DFT results

According to r2SCAN+rVV10, SmHoS$_{2}$Br$_{2}$ [Pmm2] (remark: 4f levels left out) has a calculated band gap of 3.1 eV. According to r2SCAN, the ZrTiInN(0001) surface [P$\bar{3}$m1] (outermost layer Ti, subsurface N and, on the other side, outermost layer In, subsurface Zr) has a mean surface energy of 1.93 J/m² and a mean tensile surface stress averaged over directions of 2.4 N/m. According to r2SCAN, the (001) surface of Nb4NiP [P4/mcc] (ending in half a plane of NiP over 4 Nb) has a surface energy of 2.5 J/m2. At the HSE06 level, the 3R-AgFeO$_{2}$(11$\bar{2}$0) surface (outermost layer AgFeO$_{2}$, subsurface AgFeO$_{2}$, from the bulk band edges) shows an ionization energy of 5.8 eV. According to HSE06, Al on Sc's site next to N on O's site in cubic Sc2O3 [Ia-3] has a transition level above valence band (+2/0) of 2.12 eV, a transition level below conduction band (+2/0) of 3.57 eV, a transition level above valence band (0/-1) of 2.45 eV and a transition level below conduction band (0/-1) of 3.25 eV. According to r2SCAN with HSE06 band edges, Cl replacing O in Nd(SO$_{4}$)(OH) [P2$_{1}$/c] (4e (0.24, 0.59, 0.04)) (remark: further charges may be stable; 4f levels left out) has a transition level above valence band (+1/-1) of 4.50 eV and a transition level below conduction band (+1/-1) of 2.88 eV. According to r2SCAN, the LaMgFe$_{2}$Al$_{7}$(110) surface [Pbam] (outermost layer Fe, subsurface Al and, on the other side, outermost layer Al, subsurface MgFeAl) has a mean surface energy of 1.45 J/m² and a mean tensile surface stress averaged over directions of 0.8 N/m. According to r2SCAN, a neutral Lu-site vacancy in Lu$_{6}$Ge$_{4}$O$_{17}$ [P2/c] (Wyckoff site 4g, x = 0.45, y = 0.25, z = 0.03, lutetium-rich environment) has a unrelaxed formation energy of 16.16 eV and a change of net moment of 1 μB. At the PBE0 level, Ti on Hf's site in HfZrO4 [Pc] (an ordered alloy) shows a transition level above valence band (+1/0) of 0.91 eV, a transition level above valence band (0/-1) of 4.08 eV and a transition level above valence band (-1/-2) of 5.48 eV. At the r2SCAN level, the BaSrCu$_{2}$S$_{2}$F$_{2}$(001) surface [P4mm] (outermost layer a half-occupied layer of Ba, subsurface 2 F and, on the other side, outermost layer a half-occupied layer of Ba, subsurface S) shows a mean surface energy of 0.94 J/m² and a mean tensile surface stress averaged over directions of 0.0 N/m. According to r2SCAN+rVV10, the Ta$_{2}$RhS$_{6}$(20$\bar{1}$) surface [C2/m] (outermost layer S, subsurface 2 S) has a cleavage energy of 24.6 meV/Å² and a tensile surface stress averaged over directions of 0.1 N/m. At the HSE06 level, the Se self-interstitial in ordered MgTe$_{0.5}$Se$_{0.5}$ [P3m1] shows a transition level above valence band (+1/0) of 0.47 eV, a transition level below conduction band (+1/0) of 2.20 eV, a transition level above valence band (0/-2) of 1.65 eV and a transition level below conduction band (0/-2) of 1.02 eV. At the r2SCAN level, the β-MnNi(111) surface (outermost layer Ni, subsurface Mn) shows a work function of 4.2 eV. At the HSE06 level, Cu vacancy in La2CuGaSe5 [Cmc21] shows a transition level above valence band (0/-1) of 0.03 eV and a transition level below conduction band (0/-1) of 1.37 eV. At the r2SCAN with HSE06 band edges level, Pb on Li's site in Li8PbO6 [R-3] (site 6c at 0 0 0.35, in the growth that favours it most) (remark: further charges may be stable) shows a formation energy with Fermi level in mid gap of 1.92 eV. At the r2SCAN level, the MoSi2-type TaNi$_{2}$(110) surface (outermost layer TaNi$_{2}$, subsurface TaNi$_{2}$) shows a work function of 4.8 eV.